First-principles data

According to DFT (r2SCAN), WTa3 (space group Cmcm) has a formation energy of -0.04 eV/atom.
According to r2SCAN+rVV10 shifted to the HSE06 gap, C8H12N2O6 (space group P21) has a refractive index at long wavelengths of 1.61, an electronic permittivity of 2.59, a refractive index at 589 nm of 1.63, a birefringence at long wavelengths of 0.175, a birefringence at 589 nm of 0.185 and a Abbe number of 51.
At the DFT (r2SCAN) level, Y12Fe5C15 (space group P-62m) shows a volume of 15.0 Å³/atom.
At the r2SCAN+rVV10 level, C6H18Cl4P2Re (space group P21/c) shows an effective density of valence states at 300 K of 6.6e+20 per cm³, a distance to the next valence band of its spin of 0.00 eV and a distance to the valence top of the other spin of 0.76 eV.
According to r2SCAN+rVV10, Y6GeBi2Te3 (space group C2/m) has a unscreened plasma energy of free electrons of 3.49 eV, a least unscreened plasma energy over polarisations of 3.35 eV, a lowest plasmon of 1.06 eV, a width of clear window above plasmon of 0.00 eV, a sunlight absorbed by an opaque piece of 63 % and a daylight through a 10 nm film of 41 %.
According to DFT (r2SCAN), Heusler InCu2Sm has an electrons per atom (filled shells, In 5p) of 2.6 and a band centre from the Fermi level (filled shells, In 5p) of -2.35 eV.
At the DFT (r2SCAN) level, Mg2Gd (space group Fd-3m) shows an electrons per atom (filled shells, Gd 5d) of 2.6, a band centre from the Fermi level (filled shells, Gd 5d) of -0.98 eV, an electrons per atom (filled shells, Gd 4f) of 7.0 and a band centre from the Fermi level (filled shells, Gd 4f) of -5.64 eV.
According to DFT (r2SCAN), the 119Sn Mössbauer parameters of SnAmCrEuO6 (space group F-43m) has an isomer shift against CaSnO3 or SnO2 (Sn) of -0.07 mm/s, a quadrupole splitting (Sn) of 0.08 mm/s, a field gradient Vzz (Sn) of -0.96 ×10²¹ V/m² and a field gradient's asymmetry (Sn) of 0.00.